Simulation summary

r2SCAN+U gives CuNiCoFeO4 (P21/m) a density of 6.01 g/cm³ and an energy above competing phases of 27 meV/atom. DFT-r2SCAN gives SrCuIn5 (P4mm) (NM calculation) a density of 6.74 g/cm³, a cohesive energy of 2.81 eV/atom and a states at Fermi level of 0.253 per eV per atom. r2SCAN+rVV10 predicts that GaMoTe2 (F-43m) has a density of 5.01 g/cm³, an energy above competing phases of 258 meV/atom, a cohesive energy of 3.60 eV/atom and a states at Fermi level of 0.80 per eV per atom. r2SCAN+U gives Y2Mo2O7 (I41/a) a density of 5.86 g/cm³ and an energy above competing phases of -24 meV/atom. r2SCAN+rVV10 predicts that Mn6CN2 (Pnnm) has a density of 6.32 g/cm³, an energy above competing phases of 60 meV/atom, a cohesive energy of 4.57 eV/atom and a states at Fermi level of 0.55 per eV per atom. r2SCAN+U predicts that La2CuFeO6 (Pmn2_1) has a density of 6.91 g/cm³ and an energy above competing phases of -3 meV/atom. r2SCAN+rVV10 gives SnNbO3 (R3m) a density of 6.37 g/cm³, an energy above competing phases of 265 meV/atom, a cohesive energy of 5.87 eV/atom and a states at Fermi level of 0.34 per eV per atom. r2SCAN+rVV10 gives Bi2S5 (P-1) a density of 5.38 g/cm³, an energy above competing phases of 35 meV/atom and a cohesive energy of 3.21 eV/atom. DFT-r2SCAN gives CaVO3F (Pmn2_1) (NM calculation) a density of 3.25 g/cm³ and a cohesive energy of 5.84 eV/atom. DFT-r2SCAN gives Co3Sn2Si6 (C2/m) (NM calculation) a density of 5.70 g/cm³, a cohesive energy of 4.70 eV/atom and a states at Fermi level of 0.287 per eV per atom. DFT-r2SCAN predicts that GeSi3 (R-3) has a density of 3.44 g/cm³, an energy above competing phases of 190 meV/atom, a cohesive energy of 4.28 eV/atom and a states at Fermi level of 0.06 per eV per atom. DFT-r2SCAN predicts that LaAlO3 (R-3) has a density of 5.70 g/cm³, an energy above competing phases of 307 meV/atom and a cohesive energy of 6.52 eV/atom. As measured, LaAlO3 (pseudocubic perovskite, R-3c) has a density of 6.51 g/cm³ (single crystal, 298 K). DFT-r2SCAN predicts that Rh2Nb4O15 (C2/c) has a density of 5.57 g/cm³, an energy above competing phases of 117 meV/atom and a cohesive energy of 5.86 eV/atom. r2SCAN+rVV10 gives SnGe2O5 (Cmmm) a density of 6.74 g/cm³, an energy above competing phases of 332 meV/atom and a cohesive energy of 4.70 eV/atom. r2SCAN+rVV10 gives LaAg3SnO5 (P2) a density of 7.17 g/cm³, an energy above competing phases of 106 meV/atom, a cohesive energy of 4.70 eV/atom and a states at Fermi level of 0.03 per eV per atom. DFT-r2SCAN gives Ba5SrAuScHf2Ti2O18 (Cm) a density of 6.89 g/cm³, an energy above competing phases of 35 meV/atom and a cohesive energy of 6.19 eV/atom. DFT-r2SCAN predicts that GaPO4 (Cmmm) has a density of 5.31 g/cm³, an energy above competing phases of 349 meV/atom and a cohesive energy of 4.89 eV/atom. As measured, GaPO4 (trigonal (quartz form), P3121) has a density of 3.54 g/cm³ (X-ray density). r2SCAN+rVV10 predicts that Hg3ZnTe4 (I-42m) has a density of 7.43 g/cm³, an energy above competing phases of 4 meV/atom, a cohesive energy of 1.99 eV/atom and a states at Fermi level of 0.00 per eV per atom. DFT-r2SCAN predicts that La3Nb2Ge2 (P2/m) has a density of 6.78 g/cm³, an energy above competing phases of 110 meV/atom, a cohesive energy of 5.17 eV/atom and a states at Fermi level of 0.73 per eV per atom. r2SCAN+U gives Fe2MoO6 (P2/c) a density of 4.45 g/cm³. DFT-r2SCAN gives Ba2GaO3 (P2_1/c) a density of 5.61 g/cm³, an energy above competing phases of 22 meV/atom and a cohesive energy of 5.10 eV/atom. DFT-r2SCAN predicts that ZrMoN (P4/mmm) has a density of 8.30 g/cm³, a cohesive energy of 6.65 eV/atom and a states at Fermi level of 0.313 per eV per atom. r2SCAN+rVV10 gives NaAsSe2 (Pc) a density of 4.14 g/cm³, an energy above competing phases of -29 meV/atom and a cohesive energy of 3.04 eV/atom. DFT-r2SCAN predicts that ScGeO2(BO3) (Pnnm) has a density of 3.69 g/cm³, an energy above competing phases of 149 meV/atom and a cohesive energy of 6.12 eV/atom.